Computed values

* gaseous NbF4(NEtMe): PBE0-D3(BJ) smallest Nb-F interatomic distance, central atom to ligand 1.863 Å, maximum Nb-F distance between the central atom and its ligands 1.885 Å, R(Nb-N), central atom-ligand 1.907 Å, q_IAO of the central Nb 2.02 e, QTAIM atomic charge q(Nb) at the central atom 2.95 e
* gaseous NbF5(C2H4)⁻, doublet, anion of: (ethylene)pentafluoroniobium: ωB97X-D3(BJ) smallest niobium–fluorine internuclear separation (central atom to ligand) 1.914 Å, longest Nb–F distance from the central atom to a ligand 1.972 Å, central atom–ligand distance d(Nb–C) 2.478 Å, smallest C2H4-Nb-F angle 80 degrees, largest C2H4-Nb-F angle 180 degrees, smallest F–Nb–F bond angle 86 degrees
* gaseous NbF4(hmds), hmds: bis(trimethylsilyl)amido: PBE0-D3(BJ) smallest Nb-F interatomic distance, central atom to ligand 1.859 Å, maximum Nb-F distance between the central atom and its ligands 1.887 Å, R(Nb-N), central atom-ligand 1.905 Å, q_IAO of the central Nb 2.03 e, QTAIM atomic charge q(Nb) at the central atom 2.96 e
* gaseous NbF5(NHMe2): PBE0-D3(BJ) smallest Nb-F interatomic distance, central atom to ligand 1.846 Å, maximum Nb-F distance between the central atom and its ligands 1.869 Å, R(Nb-N), central atom-ligand 2.340 Å, q_IAO of the central Nb 2.15 e, QTAIM atomic charge q(Nb) at the central atom 3.12 e
* gaseous NbF5⁻, doublet, anion of: niobium pentafluoride: ωB97X-D3(BJ) smallest niobium–fluorine internuclear separation (central atom to ligand) 1.892 Å, longest Nb–F distance from the central atom to a ligand 1.984 Å, smallest F–Nb–F bond angle 89 degrees, ∠(F–Nb–F)_max 178 degrees
* gaseous NbF3, name: niobium trifluoride: ωB97X-D3(BJ) (remark: a ground state's spin is unsure) smallest niobium–fluorine internuclear separation (central atom to ligand) 1.863 Å, longest Nb–F distance from the central atom to a ligand 1.887 Å, smallest F–Nb–F bond angle 105 degrees, ∠(F–Nb–F)_max 127 degrees